Simulation summary

Task: estimate the r²SCAN result for a carbon dopant on an oxygen site (C(O)) in monoclinic hafnium dioxide (No. 14) (charge +3, at a 3-fold site of O, C1 symmetry, local vibrational mode: the highest of 2).
Answer: fraction of the mode's kinetic energy localized on the defect's C atom 0.61, mode kinetic energy fraction on O at 1.39 Å from the defect's C 0.29 and mode kinetic energy fraction on O at 1.41 Å from the defect's C 0.09

Q: What does r²SCAN give for As on Si's site next to C on Si's site in α-quartz SiO2 (P3221) (charge +1, C1 symmetry, local vibrational mode: the 2nd highest of 2)?
A: The fraction of the mode's kinetic energy localized on the defect's C atom is 0.66, the mode kinetic energy fraction on O at 1.29 Å from the defect's C is 0.14, the kinetic energy distribution (KED) fraction for the more strongly contributing of 2 O atoms located 1.28 Å from the defect C is 0.11, the fraction of the mode's kinetic energy on an O atom 1.28 Å from the defect's C (smaller fraction of 2 such atoms) is 0.04 and the inclination to the c axis of the motion of the carbon atom in the defect is 65 °.